Computed values

| compound | space group | method | result |
|---|---|---|---|
| hexagonal Ba3Fe4O13RbSrTa | P63mc, #186 | r2SCAN meta-GGA | density ρ 5.68 g cm⁻³; cohesive energy 5.62 eV per atom |
| orthorhombic BaF5Tl | Pmn21, #31 | r2SCAN+rVV10 | magnetic moment 0.0 Bohr magnetons per atom |
| monoclinic F15Mn2MoTc2 | Cc, #9 | r2SCAN+U | cell volume per atom 14 A^3/atom |
| rhombohedral H2Ni6O7 | R-3m, #166 | r2SCAN+U+rVV10 | magnetic moment 0.0 Bohr magnetons per atom |
| orthorhombic ClN2S3 | Pbca, #61 | HSE06+D3 | calculated minimum direct band gap 1.94 eV; density ρ 2.37 g cm⁻³; formation energy with respect to competing phases 419 meV atom⁻¹ |
| rhombohedral MoO6Zn3 | R3, #146 | HSE06 hybrid DFT | calculated minimum direct band gap 3.23 eV |
| monoclinic Cu5MgO8 | P21/c, #14 | r2SCAN meta-GGA | magnetic moment 0.0 Bohr magnetons per atom |
| monoclinic O5Sn3 | P2/m, #10 | r2SCAN+rVV10 | density ρ 6.59 g cm⁻³; formation energy with respect to competing phases 42 meV atom⁻¹; cohesive energy 4.87 eV per atom |
| trigonal CHf2Ta | P-3m1, #164 | r2SCAN meta-GGA | density ρ 13.62 g cm⁻³; formation energy with respect to competing phases 56 meV atom⁻¹; cohesive energy 7.60 eV per atom; DOS at the Fermi level 0.43 per eV per atom |
| LuNbO3 | Ima2 | r2SCAN meta-GGA | magnetic moment 0.0 Bohr magnetons per atom |
| orthorhombic CaCu4O3 | Pmma, #51 | r2SCAN meta-GGA | cell volume per atom 12 A^3/atom |
| triclinic BaNi2O6Si | P-1, #2 | r2SCAN+U | density ρ 4.83 g cm⁻³; formation energy with respect to competing phases 76 meV atom⁻¹ |